{"formula": "LaPtGe2", "sg": "No. 63", "case": "(001) facet, 4.4 Å thick layer", "xc": "r²SCAN", "workfunction [eV]": 3.99}
{"formula": "Sc4Pd2Al", "sg": "No. 166", "case": "(0001) facet, 14.7 Å thick layer", "xc": "GGA-PBEsol", "γ_surf [J/m2]": 1.01}
{"formula": "Nb2MoAl9", "sg": "No. 12", "xc": "r²SCAN", "unit-cell parameter a [Å]": 9.284, "unit-cell parameter b [Å]": 3.872, "c [Å]": 11.32}
{"formula": "YPo", "sg": "No. 225", "xc": "r2SCAN+D3(BJ)-ATM+SOC", "density of states N(E) averaged over approximately E_F ± 0.2 eV [states/eV per atom]": 0.674, "average electron speed at the Fermi level [10⁵ m/s]": 6.860}
{"formula": "MgCrO3", "sg": "No. 148", "xc": "MACE-MPA-0 (machine-learned potential)", "volume [Å³/atom]": 10.2}
{"formula": "PtS2", "sg": "No. 227", "xc": "r²SCAN", "formation energy from the elements [eV per atom]": -0.47, "lab value": "PtS2 (P-3m1): formation enthalpy -108.8 kJ/mol"}
{"formula": "Sn3F8", "sg": "No. 14", "case": "As substituting for Sn (As_Sn) (6-fold site), 1 out of 12", "xc": "r2SCAN+rVV10", "remark": "doubtful: differences from other cells or methods may come from unequal k-meshes, smearings or other settings", "largest local spin magnetic moment μ_spin [Bohr magnetons]": 0.212}
{"formula": "BaZrSiO5", "sg": "No. 15", "case": "Lu substituting for Ba (Lu_Ba), 1 out of 4", "xc": "r2SCAN+D3(BJ)-ATM", "computed maximum gap around the Fermi energy [eV]": 4.254, "computed HOMO-LUMO gap [eV]": 0.000}
{"formula": "ZrNiGa", "sg": "No. 189", "xc": "GGA-PBEsol", "density of states N(E) averaged over approximately E_F ± 0.4 eV [states/eV per atom]": 0.500}
{"formula": "Mo2SSeTe2", "case": "Bi substituting for Se (Bi_Se) in a sheet, 1 out of 6", "xc": "r²SCAN", "remark": "doubtful", "ionization potential [eV]": 5.28}
{"formula": "Ga3Al5PAs7", "sg": "Pm", "case": "neutral As vacancy (site 7 of 7), 32-atom cell, from the pure elements", "xc": "r²SCAN", "remark": "doubtful: it includes the strain energy of another functional's geometry", "E_form [eV]": 4.21}
{"formula": "CuZnGaSe3", "sg": "No. 8", "xc": "GW (G0W0 from r2SCAN)", "computed maximum gap around the Fermi energy [eV]": 0.878, "computed HOMO-LUMO gap [eV]": 0.878}
{"formula": "ThPbI5Br", "sg": "Cc", "case": "Ta substituting for Th, 1 in 4", "xc": "HSE", "unit-cell parameter a [Å]": 7.642, "unit-cell parameter b [Å]": 13.32, "c [Å]": 13.99, "average distance from the dopant site to its 6 nearest neighbors [Å]": 2.756, "per-atom volume change ΔV/V_0 [%]": -2.803}
{"formula": "Nb4VC5", "sg": "No. 12", "xc": "HSE", "remark": "doubtful: it includes the strain energy of another functional's geometry", "formation energy from the elements [eV per atom]": -0.63}
{"formula": "Ti5As3", "sg": "No. 193", "case": "neutral Ti vacancy (V_Ti) (5-fold site), simulation box of 32 atoms", "xc": "v2-sregTM", "density of states N(E) averaged over approximately E_F ± 0.4 eV [states/eV per atom]": 0.790}
{"formula": "Co2ZrSi2", "sg": "No. 139", "case": "Bi substituting for Zr (Bi_Zr), 1 out of 5", "xc": "GGA-PBEsol", "density of states N(E) averaged over approximately E_F ± 0.4 eV [states/eV per atom]": 0.599}
{"formula": "Mg4NiCu2", "sg": "No. 166", "case": "(0001) facet, 7.0 Å thick layer", "xc": "HISS", "remark": "doubtful: it includes the strain energy of another functional's geometry", "γ_surf [J/m2]": 0.83}
{"formula": "ScZr8", "sg": "No. 191", "xc": "GGA-PBEsol", "formation energy from the elements [eV per atom]": -0.03}
{"formula": "CuInW2O8", "sg": "No. 3", "case": "N substituting for O (N_O) (site 3 of 4), 1 out of 16", "xc": "DD-r2SCANH", "computed maximum gap around the Fermi energy [eV]": 0.845, "computed HOMO-LUMO gap [eV]": 0.268, "total magnetic moment per cell [Bohr magnetons]": 1, "largest local spin magnetic moment μ_spin [Bohr magnetons]": 0.578}
{"formula": "BaCuP2O7", "sg": "No. 2", "case": "neutral O vacancy (V_O) (site 6 of 7), simulation box of 44 atoms", "xc": "GGA-PBEsol", "largest local spin magnetic moment μ_spin [Bohr magnetons]": 0.657}
{"formula": "Ti6PtAu", "sg": "No. 200", "case": "Zn substituting for Au (Zn_Au), 1 out of 4", "xc": "GGA-PBEsol", "density of states N(E) averaged over approximately E_F ± 0.4 eV [states/eV per atom]": 1.156}
{"formula": "InGa4N5", "sg": "No. 8", "case": "Mn substituting for Ga (Mn_Ga) (site 3 of 4), 1 out of 12", "xc": "BEEF-vdW", "total magnetic moment per cell [Bohr magnetons]": 4, "largest local spin magnetic moment μ_spin [Bohr magnetons]": 3.490}
{"formula": "Ag2ClI", "sg": "No. 122", "xc": "PET-OMAD-S (machine-learned potential)", "formation energy from the elements [eV per atom]": -0.35}
{"formula": "NbV2W3Mo6", "sg": "Cmmm", "case": "(010) surface, 4.7 Å film", "xc": "HSE", "computed E_gap [eV]": 0.00}